At the DFT-PBE level, MnZn3 (space group P4/mmm) shows a mass per unit volume of 7.51 g/cm3, an energy relative to the most stable decomposition products of -8 meV per atom, an energy of cohesion of 1.83 eV/atom and a total DOS at the Fermi energy of 0.38 per eV per atom.
At the DFT (r2SCAN) level, AgP4Br (space group P2_1) shows a mass per unit volume of 3.75 g/cm3 and an energy of cohesion of 3.11 eV/atom.
At the DFT (r2SCAN) level, V3OsBe3 (space group P6mm) shows a mass per unit volume of 7.78 g/cm3, an energy of cohesion of 5.05 eV/atom and a total DOS at the Fermi energy of 0.54 per eV per atom.
At the DFT-PBE level, Ti3Ni7Al5 (space group R3m) shows a mass per unit volume of 5.73 g/cm3, an energy relative to the most stable decomposition products of 38 meV per atom, an energy of cohesion of 5.00 eV/atom and a total DOS at the Fermi energy of 0.81 per eV per atom.